CuTcO4 in Pna21, (101) surface / r2SCAN+U+rVV10 (remark: perhaps lowered by a distortion) / surface formation energy: 0.3 J/m2
3R-AgScO2 / r2SCAN / shear modulus: 40 GPa / elastic modulus: 109 GPa
SrAcAlTiO6 in P4/nmm, (111) surface / r2SCAN / surface formation energy: 1.4 J/m2
monoclinic Lu4Hf3Se12 in #12 / r2SCAN+D4 / B0: 32 GPa
rhombohedral KPrSe2 in #166 / HSE06 (remark: 4f levels left out) / calculated Eg (direct): 3.25 eV / calculated fundamental gap including spin–orbit effects: 2.49 eV
NiAs-type CoSb in P63/mmc / r2SCAN / B0: 113 GPa
monoclinic SnTaWO7 in #11 / r2SCAN / magnetization M: 0.0 μ_B/atom
Ba2HfSnO6 in Fm-3m / a calculation of effective masses (r2SCAN on HSE06's structure, without spin-orbit coupling) / magnitude of the exchange splitting of the conduction band edge: 0.00 eV / energy separation to the next conduction band at the CBM: 0.51 eV / minimum energy spacing between the highest and second-highest valence bands near the band edge: 0.00 eV / lowest hole effective mass in any crystal direction: 2.02 m_e / hole effective mass in the heaviest direction: 2.02 m_e / energy separation between the VBM and the opposite-spin valence band edge: 0.00 eV
tetragonal Li2BaTiSe4 in #121 / HSE06 / calculated bandgap: 2.5 eV
Ti2BN in Cm / r2SCAN / ΔEf: -1.4 eV per atom
triclinic CaBi7V8O32 in #1 / r2SCAN / V/N: 13 A^3/atom
monoclinic Ti2Ge3Si in #5 / r2SCAN / ΔEf: -0.4 eV per atom
hexagonal Pd2Cu in #194 / r2SCAN / magnetization M: 0.0 μ_B/atom
As7P in R3m / r2SCAN+D4 / V/N: 22 A^3/atom
(230) monoclinic CuAlSi2N4 surface in #7 / r2SCAN (remark: may be polar) / surface formation energy: 2.3 J/m2
cubic Rh2FeIn in #225 / r2SCAN / ΔEf: -0.4 eV per atom